First-principles data

| Formula | Case | Functional | Remark | Lowest-formation-energy charge state with the Fermi level at the valence band edge of amorphous InGaZnO4 [e] | Equilibrium defect charge in the n-type limit, EF = EC of amorphous InGaZnO4 [e] |
|---|---|---|---|---|---|
| an O vacancy near the interface of amorphous SiO2 on amorphous InGaZnO4 | 5.6 Å into the amorphous SiO2 from interface 2, at a site bonded to 2 Si | HSE | one site in one model; shallow levels aren't counted | 2 | 0.00 |
| O vacancy next to 2 substitutional N on 2 neighboring O sites, near the interface of amorphous Al2O3 on amorphous InGaZnO4 | 0.7 Å deep in a-InGaZnO4, measured from interface 2 | HSE | one site in one model; shallow levels aren't counted; the defect moves or rebonds away from this site; includes a wider rearrangement of the stack | 4 | 0.00 |